DFT-LDA predicts that a neutral Cs vacancy defect (v_Cs) in ordered Cs0.5Rb0.5S in Imm2 (32-atom supercell, referenced to the pure elements) (remark: doubtful: it includes the strain energy of another functional's geometry) has a defect formation energy of 3.02 eV. SG4 predicts that a neutral H interstitial in BaYZn2Ge2 in P63/mmc (36-atom cell, from the pure elements) (remark: doubtful: it includes the strain energy of another functional's geometry) has a defect formation energy of -0.66 eV. SevenNet-0 (machine-learned potential) gives a neutral Zr vacancy defect (v_Zr) in dizirconium carbide in P-3m1 (27-atom supercell, C-rich conditions) a defect formation energy of 2.96 eV. PET-OMat-S (machine-learned potential) gives a neutral Cs vacancy in CsRbLi2Se2 in P4mm (48-atom cell, from the pure elements) a defect formation energy of 1.55 eV. TM predicts that a neutral N interstitial in Au6Si in P4/mmm (28-atom cell, Si-rich) (remark: doubtful: it includes the strain energy of another functional's geometry) has a defect formation energy of 2.05 eV. DFT (PBEsol) predicts that a neutral Rb vacancy defect (v_Rb) in ordered Rb0.5K0.5CaSb in P4mm (24-atom supercell, referenced to the pure elements) (remark: doubtful) has a defect formation energy of 2.26 eV. HSE06+D3(BJ) gives a neutral I interstitial in I in P2/c (32-atom cell, from the pure elements) (remark: doubtful: it includes the strain energy of another functional's geometry) a defect formation energy of 1.56 eV. DFT-LDA predicts that a neutral Se vacancy defect (v_Se) (site 3 of 3) in MgPb4Se5 in C2/m (30-atom supercell, referenced to the pure elements) (remark: doubtful: the cell isn't fully relaxed) has a defect formation energy of 2.44 eV. vdW-DF-C09 gives a neutral Pb-on-Ge antisite in PbGe2Br6 in R-3m (36-atom cell, from the pure elements) (remark: doubtful: it includes the strain energy of another functional's geometry) a defect formation energy of -0.75 eV. HSE06 hybrid DFT predicts that a neutral Ar interstitial defect (Ar_i) in GaSrZn in Imm2 (24-atom supercell, referenced to the pure elements) (remark: doubtful: it includes the strain energy of another functional's geometry) has a defect formation energy of 3.89 eV. PET-OMat-S (machine-learned potential) gives a neutral Al vacancy defect (v_Al) (site 5 of 6) in aluminum oxide in Pm (30-atom supercell, Al-rich conditions) a defect formation energy of 11.09 eV. DFT (PBEsol) gives a neutral Ca vacancy defect (v_Ca) in AlCaCu in I4/mmm (30-atom supercell, referenced to the pure elements) a defect formation energy of 2.67 eV. PET-MAD-S 1.6 (machine-learned potential) gives a neutral In vacancy defect (v_In) (site 3 of 3) in AsGa4In3Sb6 in P1 (28-atom supercell, referenced to the pure elements) a defect formation energy of 2.39 eV. PET-MAD-S 1.6 (machine-learned potential) gives a neutral Ge vacancy in Hf3Ge in P1 (32-atom cell, Ge-rich) a defect formation energy of 3.59 eV. r2SCAN meta-GGA gives a neutral Hf-on-Cu antisite in Hf3AuCu2Zn3 in P31m (27-atom cell, from the pure elements) a defect formation energy of 2.73 eV. PET-OMat-S (machine-learned potential) gives a neutral In vacancy defect (v_In) (site 1 of 4) in ordered In0.8Ga0.2As0.6Sb0.4 in Cm (30-atom supercell, referenced to the pure elements) a defect formation energy of 2.28 eV.